First-principles data

At the PBEsol level, Si on Co's site paired with one Co vacancy in CoSi2 [Fm-3m] (remark: the same calculation in r2SCAN missed its lab check on diffusion in compounds) shows a migration barrier of 2.04 eV and an activation energy of diffusion, formation plus migration (stoichiometric crystal at 300 °C) of 3.42 eV.

At the HSE06 level, wurtzite GaN with 16.7% B on the cation sublattice (no applied stress, one SQS realization with cell contents Ga₄₀B₈N₄₈) (remark: not checked against measurements) shows a lattice constant a of 3.075 Å and a lattice constant c of 5.043 Å.